tetragonal Cs3Pa2O5F2 (I4/mmm) / r2SCAN / sizes of spin moments (with spin-orbit coupling, Pa): 0.35 μB